Computed values

When LiAlS2 in Pna21 is calculated with HSE06 hybrid DFT, the calculated least direct gap is 5.39 eV, the density is 2.05 g/cm³ and the energy above competing phases is -84 meV/atom.
We ran r2SCAN+D4 on P4N4Br10Cl2 in P-1 and found that its highest vibration at Γ, without the longitudinal shift is 1362 cm⁻¹.
When K2NaAlP2 in Ibam is calculated with vdW-DF3-opt2, the density is 2.13 g/cm³ and the energy above competing phases is -59 meV/atom. In experiments on K2NaAlP2 (phase not stated), the density is 2.1 g/cm³ (orthorhombic, X-ray density).
We ran HSE06 hybrid DFT on mercury titanate in R3c and found that its calculated least direct gap is 2.79 eV.
When SrPrNiO4 in Cmmm is calculated with r2SCAN meta-GGA (remark: 4f moments left out), the largest atomic moment is 1.31 μB, the magnetisation is 0.00 T and the lead of parallel spins over the best other order is -76 meV per magnetic atom.
We ran r2SCAN meta-GGA on NaLuS2O8 in P21/m and found that its formation energy is -2.21 eV per atom.
We ran HSE06 hybrid DFT on HfLuSbO6 in P312 and found that its calculated least direct gap is 5.11 eV and its density is 8.17 g/cm³.
We ran r2SCAN meta-GGA on NbRhBa2O6 in Fm-3m (metal: Li, role: cathode) and found that its mean voltage with Li down to 1.5 V is 1.95 V, its capacity for Li down to 1.5 V is 142 mAh/g and its change of volume with Li down to 1.5 V is 26 %.